Simulation summary

(001) Zr6N2O surface (space group Pnnm), 14.6 Å thick | r2SCAN | calculated electronic band gap 0.00 eV
SiSnBi (space group Cm) | MS-B86bl | calculated electronic band gap 0.00 eV
Al3GaSb4 (space group P-43m) | AM05 | calculated electronic band gap 0.45 eV
Sc5CoAg4 (space group P4/mmm) | HSE06 | calculated electronic band gap 0.00 eV
(110) MgYAuAg surface (space group F-43m), 9.7 Å thick | HSE12+SOC | calculated electronic band gap 0.00 eV
HfTiSi, slab cut parallel to the (101) plane, film thickness ~10 Å, plane indexed on the ordered lattice, Zr replacing the outermost Ti atoms | HSE06 | calculated electronic band gap 0.00 eV
ZrNbMn2 (space group Fm-3m), (110) surface, 6.5 Å film | HSE06 | calculated electronic band gap 0.00 eV
(001) Y6AuAg5 surface (space group P2/m), 22.8 Å thick | HSE06 | calculated electronic band gap 0.00 eV